Simulation summary

Q: What does LDA give for LaY (P-6m2) (at 8 GPa)?
A: The volume change is -15.31 %.

Q: What does GGA-PBEsol give for SrPd2AsSb (I4mm)?
A: The V/N is 21.3 A^3/atom.